NbW2MoSe8 (space group P3m1, no. 156), indium incorporated on the tungsten sublattice (site 2 of 2), sublattice concentration 1/8 by DFT-PBEsol -> density of states within about 0.4 eV of the Fermi energy 0.360 states/eV per atom
Ga3Al5Sb7As (space group P1, no. 1) by PBE+D3 (remark: doubtful: it includes the strain energy of another functional's geometry) -> mixing enthalpy with respect to Cm Ga3Al5Sb8 and Cm Ga3Al5As8 12.97 meV per atom
ScZr2C3 (space group I4/mmm, no. 139), (001) slab, 20.8-Å-thick slab by DFT-PBE -> density of states within about 0.2 eV of the Fermi energy 0.425 states/eV per atom
FeCl2 (space group P42/mnm), (100) surface, 5.9 Å film by DFT-PBE (remark: not the ground state) -> DOS spin polarization near EF -100 %, maximum site-projected spin moment 3.400 μ_B
ZrTi5N6 (space group C2/m, no. 12), (100) slab, 13.0-Å-thick slab by PET-OMat-S (machine-learned potential) -> surface formation energy 1.35 J/m^2
W2S3Se, freestanding sheet by HSE06@PBE (remark: doubtful) -> CBM depth below vacuum 3.10 eV
Ga2Al2As3P (space group Fmm2) by PET-MAD-S 1.6 (machine-learned potential) -> V/N 22.2 Å³ per atom
ZrMoCN (space group P3m1), (11-20) surface, 9.0 Å film by AM05 -> work function Φ 3.18 eV
TaMo4 (space group I4/m, no. 87), (110) slab, 14.9-Å-thick slab by PET-OMAD-S (machine-learned potential) -> surface formation energy 3.32 J/m^2
Cd2SSe (space group Cm, no. 8) by HSE06@PBE -> computed E_gap 1.65 eV
LaBiFe2O6 (space group R3, no. 146), cadmium incorporated on the iron sublattice (site 1 of 2), sublattice concentration 1/6 by RPBE (remark: doubtful: it includes the strain energy of another functional's geometry) -> ΔE_sub 1.59 eV
Ga2TeS (space group P-6m2), neutral Ga interstitial, under +1.5% of biaxial strain in the (0001) plane (on the ordered crystal's own axes), 32-atom cell by PBE+D3(BJ) -> computed max. energy gap near EF 0.265 eV, computed energy separation between the highest filled and lowest empty states 0.000 eV
rutile RuO2, (100) slab, 8.9-Å-thick slab by DFT-PBEsol -> average nearest-neighbor distance 1.911 Å, z_max − z_min of the slab's atomic positions 8.635 Å, shortest interatomic distance 1.890 Å
SnPt2Se6 (space group P-3m1, no. 164) by DFT (LDA) -> density of states within about 0.4 eV of the Fermi energy 0.174 states/eV per atom
Ga4AlSb5 (space group Cm) by PET-OMAD-S (machine-learned potential) -> V/N 28.6 Å³ per atom
W3MoSe4Te3S (space group Pm, no. 6) by DFT (LDA) (remark: doubtful: it includes the strain energy of another functional's geometry) -> formation energy from the elements -0.49 eV per atom
C, substitutional boron dopant in a sheet, doped with 3.12% boron by DFT-PBE (remark: doubtful) -> work function Φ 4.96 eV
Nb2Cr2CN (space group P21/m, no. 11), (010) slab, 7.6-Å-thick slab by DFT-r2SCAN (remark: doubtful) -> density of states within about 0.2 eV of the Fermi energy 0.484 states/eV per atom, DOS spin polarization near EF 13.49 %, maximum site-projected spin moment 2.152 μ_B
IrPd2NiGe2 (space group P4/nmm, no. 129) by DFT-PBEsol -> density of states within about 0.4 eV of the Fermi energy 0.425 states/eV per atom
GeTiO4 (space group Pmmm) by DFT-PBEsol -> lattice parameter along the a axis 2.901 Å, lattice parameter b 6.401 Å, lattice parameter c 6.407 Å, ρ_calc 5.150 g cm⁻³, average nearest-neighbor distance 1.911 Å, avg. distance from Ge to its 6 NNs 1.915 Å
β-GaSe, freestanding sheet, 1 ML by rev-vdW-DF2 (remark: doubtful: it includes the strain energy of another functional's geometry) -> formation energy from the elements -0.52 eV per atom
TiMo5 (space group P4/mmm, no. 123), (101) slab, 6.0-Å-thick slab by DFT (LDA) -> density of states within about 0.2 eV of the Fermi energy 1.139 states/eV per atom
In6As5Sb (space group Pm, no. 6), selenium incorporated on the arsenic sublattice (site 4 of 5), sublattice concentration 1/10 by DFT-PBE (remark: doubtful: it includes the strain energy of another functional's geometry) -> ΔE_sub -0.28 eV
MgBe2As2 (space group P-3m1, no. 164), (11-20) slab, 3.8-Å-thick slab by LAK -> CBM depth below vacuum 3.30 eV